- Mg3P2 (space group Pn-3m): DFT (PBEsol) formation energy -0.47 eV/atom [experiment: Mg3P2 (cubic, Ia-3): formation enthalpy -466 kJ/mol]
- In3P2As (space group I-4m2): DFT (PBEsol) formation energy -0.21 eV/atom
- Cu2ZnSnSTeSe2 (space group P1): DFT (PBEsol) formation energy -0.34 eV/atom
- SnInAg (space group P3m1): DFT (PBEsol) formation energy 0.03 eV/atom
- MoReS4 (space group Cm): PBE+D3(BJ) formation energy -0.72 eV/atom
- MgCd2Te3 (space group P3m1): DFT (PBE) formation energy -0.60 eV/atom
- ZrHfGe2O8 (space group C222): DFT (PBE) formation energy -2.42 eV/atom
- alpha-quartz SiO2 (space group P3221): DFT (PBEsol) formation energy -2.88 eV/atom [experiment: formation enthalpy -910.94 kJ/mol (alpha, 298 K)]
- ullmannite (NiSbS): PET-OMat-S (machine-learned potential) formation energy -0.31 eV/atom
- ordered CdTe0.25S0.75 (space group Pm-3m): DFT (PBEsol) formation energy -0.40 eV/atom
- Bi2Sb4Te9 (space group C2/m): PBE+D3(BJ) formation energy -0.16 eV/atom
- PdNiGaAl (space group P4mm): PET-OMat-S (machine-learned potential) formation energy -0.60 eV/atom